Sc2ZrTiO [P4/mmm]; r²SCAN; reflectivity at 450 nm 49 %; reflectivity at 550 nm 52 %; reflectivity at 633 nm 54 %; reflectivity at 650 nm 54 %
CsIn2Sn2Cl7 [Imm2]; r2SCAN+rVV10; electron effective mass along b 1.0 m₀; me* along c 1.4 m₀; electron effective mass along the a axis 1.8 m₀
NiInCr4Se8 [F-43m]; HSE; theoretical bandgap energy 1.0 eV
Ti6MoIr5 [Cmmm], Mössbauer hyperfine parameters of 193Ir; r²SCAN; site-averaged isomer shift δIS (rel. to Ir metal) 1.37 mm/s
MnOF [R-3m]; HSE; theoretical bandgap energy 2.3 eV
CaAg6In6 [Immm]; r²SCAN; PDOS(EF) of calcium 3d orbitals per eV per atom of Ca 0.55; PDOS(EF) of silver 4d orbitals per eV per atom of Ag 0.054; PDOS(EF) of indium 5s orbitals per eV per atom of In 0.079; PDOS(EF) of indium 5p orbitals per eV per atom of In 0.39
alpha-NaFeO2-type KCeS2; r2SCAN+rVV10 shifted to the HSE06 gap; E_onset (direct absorption, α = 1/μm) 2.97 eV; theoretical blueshift of the absorption onset from the bandgap 0.02 eV; E_onset (direct absorption, α = 10/μm) 5.42 eV; direct-transition absorption coefficient α(589 nm) 0.00 per μm; photovoltaic efficiency limit of a 0.5 μm film from direct optical transitions 4.4 %
PdSbO4 [P2/c]; r²SCAN; E_f -1.0 eV atom⁻¹